Task: estimate the r2SCAN+rVV10 result for Pr5C2Br8 (P-1) (remark: 4f levels left out).
Answer: ΔE_hull 0.0 meV per atom and crystal density 4.95 g cm⁻³